* transition state of the gas-phase reaction CoCp2 + SiCl(OSiH3)3 → CoCpCl + Si(OSiH3)3(cyclo[CHCHCHCHCH]), doublet path; second reactant: a molecular model of a chloride; surface modeled: silica: ωB97X-D3(BJ) Co-C distance (breaking bond) 2.03 angstrom, Co-C Mayer bond order (breaking bond) 1.86, Si-Cl distance (breaking bond) 2.95 angstrom, Si-Cl Mayer bond order (breaking bond) 0.22, interatomic distance R(Co-Cl) of the incipient bond 3.13 angstrom, Mayer bond order of the developing cobalt–chlorine bond 0.19